DFT results

Ni2CuTi [I4/mmm] by vdW-DF-cx => density of states within about 0.2 eV of the Fermi level 0.451 states/eV per atom, mean Fermi velocity 3.907 10⁵ m/s